[DFT (r2SCAN)] V4Mo3Ru (space group Pmmm) (remark: metallic, and in good metals electrons carry most of the heat): K/G = 2.45, longitudinal wave speed cL = 6.61 km s⁻¹, shear sound velocity = 3.40 km s⁻¹, mean acoustic wave velocity = 3.81 km s⁻¹, T_Debye = 470 K, lower limit of lattice thermal conductivity = 1.3 W m⁻¹ K⁻¹